Computed values

According to r2SCAN+D3(BJ), C12H4F4At2O2 [P-1] has a crystal density of 3.314 g/cc, an average distance from each atom to its closest neighbor of 1.310 angstrom, a unit-cell parameter a of 5.853 angstrom, a b lattice parameter of 6.254 angstrom, a lattice parameter c of 9.622 angstrom and a mean radius of the first coordination shell around the astatine site of 2.194 angstrom.

According to DFT (r2SCAN), BiO₈SbTl₂ [Immm] has a crystal density of 8.712 g/cc, an average distance from each atom to its closest neighbor of 2.048 angstrom, a unit-cell parameter a of 6.628 angstrom, a b lattice parameter of 6.901 angstrom, a lattice parameter c of 7.230 angstrom and a Tl-site bond length averaged over the 6 nearest neighbours of 2.236 angstrom.

According to DFT (r2SCAN), Ag2CuSn2 [I4/mmm] has a crystal density of 8.563 g/cc, an average distance from each atom to its closest neighbor of 2.827 angstrom, a unit-cell parameter a of 3.100 angstrom, a lattice parameter c of 20.85 angstrom and a Sn-site bond length averaged over the 13 nearest neighbours of 3.347 angstrom.

At the r2SCAN+D3(BJ) level, Cl₄Ge₂H₂ [P2₁/c] shows a crystal density of 2.555 g/cc, an average distance from each atom to its closest neighbor of 1.834 angstrom, a unit-cell parameter a of 7.145 angstrom, a b lattice parameter of 6.629 angstrom, a lattice parameter c of 8.219 angstrom and a cell angle beta (conventional cell) of 105.2 degrees.

At the DFT (r2SCAN) level, MgGa2Te4 [Aem2] shows a crystal density of 4.915 g/cc, an average distance from each atom to its closest neighbor of 2.640 angstrom, a unit-cell parameter a of 8.785 angstrom, a b lattice parameter of 8.663 angstrom and a lattice parameter c of 11.97 angstrom.

According to DFT (r2SCAN), CoPb [C2/m] has a crystal density of 12.38 g/cc, an average distance from each atom to its closest neighbor of 2.610 angstrom, a unit-cell parameter a of 12.98 angstrom, a b lattice parameter of 4.195 angstrom, a lattice parameter c of 5.315 angstrom and a cell angle beta (conventional cell) of 99.39 degrees.

At the DFT (r2SCAN) level, CrTiV₂ [P4/mmm] shows a crystal density of 6.207 g/cc, an average distance from each atom to its closest neighbor of 2.598 angstrom, a unit-cell parameter a of 4.239 angstrom, a lattice parameter c of 3.004 angstrom and a Ti-site bond length averaged over the 8 nearest neighbours of 2.598 angstrom.

According to DFT (r2SCAN), GaAl2BP4 [Imm2] has a crystal density of 2.915 g/cc, an average distance from each atom to its closest neighbor of 2.148 angstrom, a unit-cell parameter a of 3.808 angstrom, a b lattice parameter of 12.43 angstrom, a lattice parameter c of 6.221 angstrom and a mean radius of the first coordination shell around the phosphorus site of 2.211 angstrom.

At the DFT (r2SCAN) level, InLiO₆Pb₂ [P-31m] shows a crystal density of 8.043 g/cc, an average distance from each atom to its closest neighbor of 2.112 angstrom, a unit-cell parameter a of 5.462 angstrom, a lattice parameter c of 5.052 angstrom and an In-site bond length averaged over the 6 nearest neighbours of 2.208 angstrom.

According to DFT (r2SCAN), Ta4NbV3Fe4 [P2/m] has a crystal density of 11.71 g/cc, an average distance from each atom to its closest neighbor of 2.528 angstrom, a unit-cell parameter a of 4.945 angstrom, a b lattice parameter of 5.077 angstrom, a lattice parameter c of 6.737 angstrom and a cell angle beta (conventional cell) of 90.15 degrees.

At the DFT (r2SCAN) level, BaNiO3 [Pm-3m] shows a crystal density of 6.756 g/cc, an average distance from each atom to its closest neighbor of 2.119 angstrom, a unit-cell parameter a of 3.914 angstrom and a Ba-site bond length averaged over the 12 nearest neighbours of 2.768 angstrom.

According to DFT (r2SCAN), Hg₂PdTi [P4/mmm] (remark: not the ground state) has a crystal density of 12.41 g/cc, an average distance from each atom to its closest neighbor of 2.965 angstrom, a unit-cell parameter a of 4.193 angstrom, a lattice parameter c of 4.229 angstrom and a Ti-site bond length averaged over the 12 nearest neighbours of 2.973 angstrom.

According to DFT (r2SCAN), ordered Ge₀.₅Sn₀.₅S₀.₅Te₀.₅ [R3m] has a crystal density of 5.434 g/cc, an average distance from each atom to its closest neighbor of 2.772 angstrom, a unit-cell parameter a of 4.136 angstrom, a lattice parameter c of 43.45 angstrom and a Ge-site bond length averaged over the 6 nearest neighbours of 2.998 angstrom.

According to DFT (r2SCAN), FeO₆Sr₂W [Fm-3m] has a crystal density of 6.802 g/cc, an average distance from each atom to its closest neighbor of 2.118 angstrom, a unit-cell parameter a of 7.931 angstrom and a Fe-site bond length averaged over the 6 nearest neighbours of 2.031 angstrom.

At the hybrid DFT (HSE06) level, Zn2CdTe3 [Cmc21] shows a crystal density of 5.591 g/cc, an average distance from each atom to its closest neighbor of 2.692 angstrom, a unit-cell parameter a of 13.30 angstrom, a b lattice parameter of 7.683 angstrom, a lattice parameter c of 7.276 angstrom and a Te-site bond length averaged over the 4 nearest neighbours of 2.723 angstrom.

As measured, Lu2S3 (rhombohedral, R-3c) has a density of 6.26 g/cm³ (298 K). According to rev-vdW-DF2, Lu₂S₃ [Pnma] has a crystal density of 7.390 g/cc, an average distance from each atom to its closest neighbor of 2.708 angstrom, a unit-cell parameter a of 10.39 angstrom, a b lattice parameter of 3.758 angstrom, a lattice parameter c of 10.27 angstrom and a mean radius of the first coordination shell around the lutetium site of 2.734 angstrom.

According to DFT (r2SCAN), B₆ScV₂ [P6/mmm] (P6/mmm ordering, 42% unlike pairs) has a crystal density of 4.643 g/cc, an average distance from each atom to its closest neighbor of 1.944 angstrom, a unit-cell parameter a of 5.222 angstrom and a lattice parameter c of 6.413 angstrom.

According to DFT-PBEsol, RuCo4Ni [P3m1] has a crystal density of 9.984 g/cc, an average distance from each atom to its closest neighbor of 2.445 angstrom, a unit-cell parameter a of 2.524 angstrom, a lattice parameter c of 11.92 angstrom and a Ru-site bond length averaged over the 12 nearest neighbours of 2.522 angstrom.

At the DFT (r2SCAN) level, W2Ru7Co [P3m1] shows a crystal density of 13.67 g/cc, an average distance from each atom to its closest neighbor of 2.633 angstrom, a unit-cell parameter a of 2.721 angstrom, a lattice parameter c of 21.49 angstrom and a W-site bond length averaged over the 12 nearest neighbours of 2.716 angstrom.

At the DFT-PBEsol level, AlAuZn₂ [P4/mmm] shows a crystal density of 9.602 g/cc, an average distance from each atom to its closest neighbor of 2.775 angstrom, a unit-cell parameter a of 2.801 angstrom, a lattice parameter c of 7.819 angstrom and a Zn-site bond length averaged over the 12 nearest neighbours of 2.789 angstrom.

At the DFT (r2SCAN) level, MgMn4Se2Te3 [I-4m2] (spins alternating (110) planes) shows a crystal density of 4.483 g/cc and an average distance from each atom to its closest neighbor of 2.628 angstrom.

Measurements on AlCTi2 (P63/mmc) find a density of 4 g/cm³ (polycrystal, 298 K). At the DFT (r2SCAN) level, AlCTi₂ [R3m] shows a crystal density of 4.035 g/cc, an average distance from each atom to its closest neighbor of 2.297 angstrom, a unit-cell parameter a of 3.049 angstrom, a lattice parameter c of 20.66 angstrom and an Al-site bond length averaged over the 13 nearest neighbours of 3.009 angstrom.

According to DFT (r2SCAN), Hf5Pd [Cmmm] has a crystal density of 13.40 g/cc, an average distance from each atom to its closest neighbor of 2.891 angstrom, a unit-cell parameter a of 4.903 angstrom, a b lattice parameter of 15.15 angstrom, a lattice parameter c of 3.333 angstrom and a mean radius of the first coordination shell around the hafnium site of 3.200 angstrom.

At the DFT (r2SCAN) level, AsSb₂SeY₄ [P2/m] shows a crystal density of 5.781 g/cc, an average distance from each atom to its closest neighbor of 2.965 angstrom, a unit-cell parameter a of 7.343 angstrom, a b lattice parameter of 4.241 angstrom, a lattice parameter c of 7.362 angstrom and a cell angle beta (conventional cell) of 109.4 degrees.